DFT results

CN$_{2}$Sc$_{6}$(100) surface (space group C2/m, no. 12), 6.9 Å thick; HSE; D(E) averaged from about 0.2 eV below to about 0.2 eV above E$_{F}$: 0.575 states/eV per atom